tetragonal CrNb5O6 in #123 by r2SCAN => volume 12.2 Å³/atom